Simulation summary

Ge-substituted InAs (F-43m, 3.7% Ge occupancy on the As site, 6.6×10²⁰ cm⁻³) (ordered neutral dopants, r2SCAN+rVV10 lattice parameters of the pristine host, spin-orbit coupling neglected) was studied in DFT-r2SCAN (remark: not checked against measurements), where its Fermi level below the valence band edge (undoped host with as many holes in jellium) equals 0.203 eV.
Within RPBE, a lattice vacancy complexed with a substitutional platinum atom in Cu (lowest-energy state along the hop path) (remark: the same calculation in PBEsol missed its lab check) is found to have a relaxation volume of 0.0 Å³.
Within ωB97M-V//ωB97X-D3(BJ), MoCl$_4$ + AlH$_3$ → MoHCl$_3$ + AlH$_2$Cl (gas-phase ligand exchange) (remark: not checked against measurements) is found to have a reaction enthalpy at 298 K of -65.0 kJ/mol, a Gibbs energy of reaction at 100 °C and 1 bar of -75.2 kJ/mol, a Gibbs energy of reaction at 200 °C and 1 bar of -78.4 kJ/mol, a Gibbs energy of reaction at 300 °C and 1 bar of -81.7 kJ/mol and a Gibbs energy of reaction at 400 °C and 1 bar of -85.0 kJ/mol.
the reactant complex of the gas-phase abstraction Ni(dmap)2 + H → Ni(CH3N(CH2)CH2CH(CH3)O)(dmap) + H2 (doublet; dmap: 1-dimethylamino-2-propoxide) was studied in PW6B95-D3(BJ)//ωB97X-D3(BJ) (remark: not checked against measurements), where its enthalpy at 298 K relative to the separated reactants equals -79.5 kJ/mol.